Computed values

DFT-HSE06 run on SnAuSb₂ [I-42d], point defect Si_Sn, on 1 of 8 sublattice sites finished: substitutional energy = 0.4 eV
HISS run on zircon-type HfSiO₄, point defect W_Si, on 1 of 8 sublattice sites finished: calculated widest DOS gap near the Fermi level EF = 3.567 eV, calculated HOMO-LUMO energy gap ΔEHL = 3.050 eV, M_tot per cell = 2 μB, largest atomic spin magnetic moment = 0.893 μB; vs experiment: undoped HfSiO4 (amorphous): band gap 6.0 eV
DFT-PBEsol run on LaLi₃As₂, slab model of the (10-10) surface, approx. thickness 11 Å, Ag instead of the outermost Li finished: average distance from each atom to its closest neighbor = 2.611 Å, vertical height h between the lowest and highest atoms = 9.784 Å, distance from a substituent to the closest unsubstituted atom of the slab = 2.480 Å
DFT-r2SCAN run on Pt₃Ti₅ [Cmmm] finished: mean density of states in a window of roughly ±0.4 eV centred on EF = 1.153 states/eV per atom